At the r²SCAN level, CdPt2Mg (P4/mmm, No. 123) shows a net magnetic moment of 0.0 μB/atom.

At the rev-vdW-DF2 level, AlScSe3 (Pm, No. 6) shows a calculated least direct gap of 1.43 eV.